Simulation summary

Within LDA on r²SCAN+rVV10 geometries, an unsupported 6-cation-layer ZrO2 (010) slab cleaved from the monoclinic P21/c phase (after adsorption of 1 H2O per 27 Å² on each of the two surfaces) (remark: the same calculation in r2SCAN+rVV10 missed its lab check) is found to have a surface energy (mean of both faces, relative to the crystal and free H2O at 0 K) of 0.6 J m-2 and an E_ads per H2O on the clean slab (negative if exothermic) of -1.714 eV.